Calculated properties

r2SCAN predicts that NaRe3O9 (P-3m1, No. 164) has an atomic volume of 12.4 Å3/atom.
r2SCAN gives RbAgTa2O6 (R3m, No. 160) an atomic volume of 12.8 Å3/atom.